Simulation summary

According to GGA-PBEsol, Ba3SiSeS3O (R3m, #160) has an E_f of -1.93 eV atom⁻¹.

At the BEEF-vdW level, Ca2Pd (I4/mcm, #140) shows a mean atomic volume of 28.5 Å^3/atom.

According to SCAN+rVV10, FrAu3S2 (P-3m1, #164) has a hole eff. mass (directional harmonic avg.) of 0.565 m_e.

At the r²SCAN level, Cs2Sr2PBi (P4mm) shows a cell length a of 5.562 Å, a unit cell dimension c of 8.655 Å, a density of 4.224 g/cm³, a mean nearest-neighbor separation of 3.368 Å and an average distance d_avg from P to the 4 nearest atoms of 3.096 Å.

At the MACE-MPA-0 (machine-learned potential) level, Ti2Pt3Ga (P4/mmm, #123) shows an elastic constant C44 of 52.23 GPa and a Poisson's ratio (Hill) of 0.387.

At the r²SCAN level, chalcopyrite AgInSe2 (I-42d) (-4.5% uniaxial strain along [110]) shows a lowest q = 0 optical phonon frequency ν_opt (minus sign if imaginary) of 22.02 cm^-1.

At the r²SCAN level, CuPt-ordered GaAlAs2 shows an E_f of -0.54 eV atom⁻¹.

According to B1WC, La5AgS8 (F-43m, #216) has a calculated smallest direct gap of 3.130 eV.

According to r²SCAN, Ni2In2SnSb (P-4m2) has a ρλ product along [001] of 19.06 10⁻¹⁶ Ω m².

According to HSE, SrCaSb (I4/mmm) has a calculated Eg of 0.62 eV.

At the HSE06+D3(BJ) level, Al4Se3S3 (Cm, #8) (remark: doubtful) shows an electron band mass of 0.39 m_e.

According to SCAN+rVV10, SnGe3O6 (R3) (at 1 GPa) has a mean atomic volume of 13.8 Å^3/atom.

At the r²SCAN level, TaAgCo2 (P4/mmm, #123) shows an E_f of 0.17 eV atom⁻¹.

According to r2SCAN+rVV10, MgRhZn (Amm2) has a calculated Eg of 0.00 eV.

According to HSE, K2NiF4-type Ca2SiO4 (+3% biaxial strain in the (100) plane) has a calculated smallest direct gap of 6.834 eV, a strain-induced change in total energy of 17.53 meV atom⁻¹ and an average in-plane normal stress (+ tensile, − compressive) of 8.633 GPa.

At the r²SCAN level, Tl2PdHgBr6 (C2/m, #12) shows a density of 5.965 g/cm³, a mean nearest-neighbor separation of 2.626 Å, a cell length a of 12.05 Å, a lattice parameter b of 7.320 Å, a unit cell dimension c of 8.453 Å and an angle between the a and c axes of the conventional cell of 116.8 °.